Simulation summary

## adsorbed CO on bare Ni(100), coverage 1.04 per nm², intact
rev-vdW-DF2 results
remark: the same calculation in r2SCAN+rVV10 missed its lab check
adsorption energy, negative when adsorption is favourable: -2.06 eV

## monoclinic HfO$_2$ (space group P2$_1$/c, monoclinic), Ba–H complex (Ba$_\text{Hf}$–H$_\text{i}$), charge 0, spin 1/2, about C1 symmetry, nucleus: O with 1 O at 2.04 Å and 4 Hf at 2.12 to 2.77 Å, with the most spin
DD-PBE0 on HSE06 geometries results
remark: this charge is never the stable one
a$_{iso}$(¹⁷O): -81.1 MHz
A$_{dip}$(¹⁷O) (A∥ = A$_{iso}$ + 2A_dip): -86.7 MHz
¹⁷O quadrupole coupling constant: -7.51 MHz
net unpaired spin inside the atomic Voronoi polyhedron: 0.526 electrons

## amorphous Ga-Zn oxide (Ga:Zn = 1:5), O atom (bonded to 3 Zn; 3.14 Å from the defect) at an O vacancy (charge 0; the missing O was bonded to 1 Ga and 3 Zn; nearest metals Zn at 1.6 Å, Ga at 1.6 Å, Zn at 2.4 Å, Zn at 2.4 Å and Ga at 3.2 Å)
HSE06 on r²SCAN geometries results
remark: such values missed their lab check; a learned potential made the glass
C_Q(¹⁷O): 4.12 MHz

## one helium atom introduced into the amorphous WSi$_2$ structure, in one cell, at the highest saddle of the easiest endless path, with nearby atoms W 2.05, Si 2.21, Si 2.36 Å away, without zero-point energy
RPBE on rescaled r²SCAN geometries results
remark: not checked against measurements; for H in metallic glasses such barriers are mostly above the measured ones; a learned potential made the glass
permeation activation energy per atom relative to He gas: 3.91 eV